DFT results

MgZn6O7 [Cm] was studied in DFT (PBE), where its directionally averaged hole effective mass (harmonic mean) equals 0.518 m₀.

Mg3Mn4O7 [Immm] was studied in PET-OMat-S (machine-learned potential), where its cell volume per atom equals 10.8 Å³ per atom.

rhombohedral ScAl3O6 [R3, No. 146] was studied in DFT (PBE) (remark: doubtful), where its directionally averaged hole effective mass (harmonic mean) equals 1.039 m₀.

Within DFT (PBE), rhombohedral Hf3NbC4 [R-3m, No. 166] is found to have a calculated E_gap of 0.00 eV.